When Ba5Se4Te in Immm is calculated with PBEsol, the wavenumber of the lowest-lying optical phonon at the Brillouin zone centre (negative if imaginary) is 44.39 cm^-1, the average high-frequency dielectric constant is 5.679, the mean phonon thermal conductivity κph at a temperature of 300 K is 4.101 W/(m K), the orientation-averaged phonon thermal conductivity at room temperature for isotopically pure material is 4.157 W/(m K) and the n_avg (long-wavelength limit, mean over directions) is 2.383.
When tetragonal AgAlSiSe4 in I-4 (uniaxially strained by -2% along [001]) is calculated with r²SCAN, the mean transverse strain ε_trans is 0.875 %.
We ran HSE06 on cubic Ba3RaF8 in Pm-3m and found that its atomic volume is 20.4 Å³/atom.
When orthorhombic Rb2PdOSe in Imm2 (shear strain of +1.8% between the [010] and [001] directions) is calculated with BLYP, the strain-induced change in total energy is 0.079 meV atom⁻¹ and the τ is 0.065 GPa.
When zincblende CdS in F-43m (uniaxially strained by +1% along [001]) is calculated with PBEsol on HSE06 bands+SOC, the one-third of the trace of the electron mobility tensor at room temperature is 413.7 cm²/Vs, the electron mobility along the stress direction at room temperature is 415.4 cm²/Vs, the mean transverse electron mobility (⊥ to the loading axis, 300 K) is 412.8 cm²/Vs, the 300 K hole mobility μp, avg. over crystal directions is 31.06 cm²/Vs, the μp (∥ stress, 300 K) is 29.33 cm²/Vs and the mean hole mobility transverse to the applied stress at room temperature is 31.93 cm²/Vs. Experiment gives unstrained CdS (hexagonal, P63mc) a hole mobility of 50 cm²/(V s) (300 K, highest reported). Experiment gives unstrained CdS (sphalerite, F-43m) an electron mobility of 20 cm²/(V s).
When monoclinic InAlSSe in Pm is calculated with rVV10, the E_f is -0.69 eV/atom.
When trigonal Ca2CoZnO2Se2 in P3m1 is calculated with optB88-vdW+U (remark: not the ground state), the magnetization M is 0.38 Bohr magnetons per atom.
When TiNi4Al5 in P4/mmm is calculated with rSCAN, the atomic volume is 12.5 Å³/atom.
We ran PET-OMat-S (machine-learned potential) on orthorhombic Ga4AlAs2Bi3 in Imm2 (remark: without LO-TO splitting) and found that its maximum zone-center phonon frequency (no LO-TO splitting) is 307 cm^-1.
We ran r2SCAN+D3(BJ) on orthorhombic LaYO2BrI in Imm2 and found that its mh* (harmonic average over directions) is 0.866 m₀, its Γ-point frequency of the computational cell's topmost phonon branch is 571.0 cm^-1 and its alloy formation enthalpy from the P4mm parent compounds Y2O2BrI and La2O2BrI is 13.34 meV atom⁻¹.
We ran PBEsol on tetragonal MoNi3Al2 in P4/mmm (remark: without LO-TO splitting) and found that its maximum zone-center phonon frequency (no LO-TO splitting) is 330 cm^-1.
We ran PBEsol on V4AuSiC2 in P-6m2 (remark: without LO-TO splitting) and found that its maximum zone-center phonon frequency (no LO-TO splitting) is 721 cm^-1.
We ran PBEsol on orthorhombic Y2MnCo2 in Immm and found that its magnetization M is 0.59 Bohr magnetons per atom.
We ran PBEsol+D3(BJ) on BaCaO2 in P4/mmm (remark: doubtful: it includes the strain energy of another functional's geometry) and found that its alloy formation enthalpy from the Fm-3m parent compounds BaO and CaO is 209.9 meV atom⁻¹.
We ran r²SCAN on tetragonal Ti4MoIr3 in P4/mmm and found that its computed energy gap is 0.00 eV.
We ran HSE12 on Y6InBiCO in F-43m and found that its computed energy gap is 0.00 eV.
When SrAg2Te2 in Fmmm is calculated with r²SCAN, the atomic volume is 27.9 Å³/atom.
When trigonal IrTeCl in P3m1 is calculated with rev-vdW-DF2, the bulk elastic modulus is 39 GPa.
When orthorhombic Al2S2Se in Imm2 is calculated with PET-OMAD-S+D3(BJ) (machine-learned potential), the atomic volume is 21.1 Å³/atom.
We ran r²SCAN on trigonal Ga2AlN2P in P3m1 (remark: doubtful) and found that its ρab (phonon-limited, 300 K) is 32.90 μΩ cm, its c-axis ρe-ph at room temperature is 47.33 μΩ cm, its λ is 0.154 and its electron mean free path at room temperature is 40.45 nm.
When rhombohedral MgSc2Te4 in R-3m is calculated with r2SCAN+D3(BJ), the wavenumber of the lowest-lying optical phonon at the Brillouin zone centre (negative if imaginary) is 38.38 cm^-1.
We ran WC on Mg6Tl2N in Fm-3m (remark: without LO-TO splitting) and found that its maximum zone-center phonon frequency (no LO-TO splitting) is 428 cm^-1.
When Cu2ZnGeTe4 in I-4 is calculated with HSE06, the computed energy gap is 0.70 eV.
When MgCu2SiSeTe3 in Cm (+1.5% biaxial strain in the (001) plane) is calculated with HISS, the computed energy gap is 2.02 eV.
When orthorhombic LaYRu2Co2B4 in C222 is calculated with CHGNet 0.3.0 (machine-learned potential), the wavenumber of the lowest-lying optical phonon at the Brillouin zone centre (negative if imaginary) is 63.33 cm^-1.
We ran PBEsol on monoclinic Mg2TeS in Cm and found that its static εr is 7.8.
We ran r2SCAN+rVV10 on hexagonal GeSb4Te7 (uniaxially strained by +0.75% along [11-20]) and found that its strain-induced change in total energy is 0.338 meV atom⁻¹ and its axial stress under uniaxial loading (tensile positive) is 0.458 GPa.
When orthorhombic AgCNS in Pnnm ((001) in-plane biaxial strain of -1.5%) is calculated with r²SCAN, the wavenumber of the lowest-lying optical phonon at the Brillouin zone centre (negative if imaginary) is 11.77 cm^-1.
When trigonal TiZrC in P3m1 is calculated with LDA, the E_f is -0.61 eV/atom.
When NiAs-type NbS ((10-10) in-plane biaxial strain of +3%) is calculated with MACE-MPA-0 (machine-learned potential) (remark: without LO-TO splitting), the maximum zone-center phonon frequency (no LO-TO splitting) is 337 cm^-1.
We ran PBEsol on HSE06 bands+SOC on B3PAsSb in Imm2 and found that its one-third of the trace of the electron mobility tensor at room temperature is 555.4 cm²/Vs and its 300 K hole mobility μp, avg. over crystal directions is 4473 cm²/Vs.
We ran HSE06 on hexagonal PtZn3 in P63/mmc and found that its density of states within about 0.2 eV of the Fermi energy is 0.286 states/eV per atom.